Ce2Pd2Pb [P4/mbm], (100) surface, 11.7 Å film
functional: PBEsol
workfunction: 2.88 eV

Pd$_{2}$AsTe [P2$_{1}$/c, no. 14], (010)-oriented surface, 16.1 Å thick film
functional: MS-PBEl
workfunction: 4.88 eV

HfTaNb$_{2}$S$_{8}$, point defect $\mathrm{N_{S}}$ (next to 2 Nb and 1 Ta) in a sheet, 1/24 substitution
functional: PBEsol
remark: doubtful
workfunction: 5.43 eV

CaFAt, Na substituting for Ca in a sheet, 1 in 8
functional: PBEsol
remark: doubtful
workfunction: 5.68 eV

Sc$_{2}$CuGa$_{3}$ [P3m1, no. 156], (11$\bar{2}$0)-oriented surface, 10.5 Å thick film
functional: HSE06
workfunction: 4.25 eV

MnAuAg [I4mm, no. 107], (100)-oriented surface, 8.3 Å thick film
functional: WC
workfunction: 4.24 eV

Ti2VO4 [Fdd2], (100) surface, 11.8 Å film
functional: PBEsol
workfunction: 3.92 eV

TiTaWAl [P4mm, no. 99], (110)-oriented surface, 9.2 Å thick film
functional: r²SCAN
workfunction: 4.87 eV

LaIrIn$_{4}$ [Pmma, no. 51], (001)-oriented surface, 7.4 Å thick film
functional: r²SCAN+SOC
workfunction: 3.46 eV

Pt$_{3}$Au [Pmmm, no. 47], (110)-oriented surface, 9.1 Å thick film
functional: PBEsol
workfunction: 5.70 eV

TaMn, (110) film, roughly 13 Å in thickness, outermost Mn sites occupied by Fe
functional: HSE12
workfunction: 4.92 eV

La$_{3}$AuGa$_{3}$Ge$_{2}$ [P$\bar{6}$2m, no. 189], (10$\bar{1}$0)-oriented surface, 6.3 Å thick film
functional: HISS
workfunction: 2.66 eV